First-principles data

We ran r2SCAN+U on tetragonal BeNiMnO4 [P4_122, tetragonal] and found that its volume is 8.7 Å^3/atom. We ran learned potential, on a structure that it relaxed and DFT didn't on monoclinic LiNiO2(111) [P2_1/c, monoclinic] and found that its O adsorption energy from a machine-learned potential (structure relaxed with the same potential) is 3.48 eV, its E_ads(OH) from MLIP relaxation is 1.39 eV and its E_ads(OOH) from MLIP relaxation is 4.59 eV.